When ScNb2O6 in P21, no. 4 (uniaxial [100] strain of +2%) is calculated with r²SCAN, the density of states within about 0.4 eV of the Fermi level is 0.380 states/eV per atom, the energy relative to the unstrained cell is 2.257 meV/atom and the uniaxial stress, positive in tension is 3.245 GPa.
We ran r²SCAN on Ti2CrPt9 in P4/mmm, no. 123 ((110) biaxial strain, ε = -3%) and found that its density of states within about 0.4 eV of the Fermi level is 0.600 states/eV per atom, its spin polarisation near the Fermi level is 38.36 % and its largest spin moment on one atom is 3.393 μB.